## NH3-promoted aqueous hydrolysis of GeH3-H at the Ge-H bond, 3 further explicit waters, etchant at 1 mol/L, direct path with no adduct
ωB97M-V/SMD//B3LYP-D4 results
remark: this method missed its lab check
electronic energy of the reactant complex relative to the separated reactants: -16.5 kJ/mol
electronic energy of the transition state relative to the separated reactants (Ge-O forms, Ge-H breaks and H transfer): 116.3 kJ/mol
electronic energy of the product complex relative to the separated reactants: 2.3 kJ/mol

## the aqueous cleavage of the Si-Si bond of Si(OH)3-SiH2BH3⁻ (a cluster model of boron-doped silicon) by HF2⁻, 3 further explicit waters, etchant at 1 mol/L, associative path
ωB97M-V/SMD//B3LYP-D4 results
remark: this method missed its lab check; continuum solvation is poor at so high a charge
electronic energy of the reactant complex relative to the separated reactants: -56.3 kJ/mol
electronic energy of the first transition state relative to the separated reactants (Si-F forms): -8.9 kJ/mol
electronic energy of the intermediate relative to the separated reactants (adduct): -24.2 kJ/mol
electronic energy of the second transition state relative to the separated reactants (Si-Si breaks and H transfer): 52.2 kJ/mol
electronic energy of the product complex relative to the separated reactants: -178.9 kJ/mol